compound	symmetry	functional	states at the Fermi level [per eV per atom]
Ca₈RhSn₂	C2/m	r²SCAN	0.47
TmSb	Fm-3m	r²SCAN+rVV10	0.11
TlFeOsO₆	P312	r²SCAN+U	0.35
TiCr₃Pd₁₂	P4/mmm	r²SCAN	1.07
Ce3Mg2Pt3Ga	Amm2	r²SCAN	1.27
D022 VAl3	I4/mmm	r²SCAN	0.17
Fe₃RhIr	Cmcm	r²SCAN	0.70
BaAg2Au4	I4/mmm	r²SCAN	0.35